formula	space group	system	method	remark	result
Hg3Zn4Se7	I-4m2	on the lattice of Hg3Zn4S7	r²SCANh+SOC	-	calculated band gap 1.3 eV
AgCuIn2S4	I-42m	-	PBEsol	-	bulk modulus 70 GPa
wolframite-type scandium niobate	-	-2% uniaxial strain parallel to [001]	r2SCAN	-	longest distance from O to its first shell of neighbours 2.206 Å; mean transverse strain 0.623 %
In4AlAs5	No. 119	-	LAK	doubtful: it includes the strain energy of another functional's geometry	formation energy -0.5 eV/atom
NaHClBr	No. 8	biaxially strained by +1.5% in the (100) plane	r2SCAN	doubtful: two programs disagree under PBEsol; without LO-TO splitting	highest zone-center phonon frequency 1357 cm-1
Fr2CuAgO4	No. 38	+1% uniaxial strain parallel to [100]	HSE06	-	longest distance from O to its first shell of neighbours 1.987 Å; mean transverse strain -0.239 %
Rb2ThCl4IBr	No. 8	-	HSE06	without LO-TO splitting	highest zone-center phonon frequency 289 cm-1
CuO (copper(II) oxide)	No. 131	-	r2SCAN	-	phonon-limited resistivity at 300 K 36 μΩ cm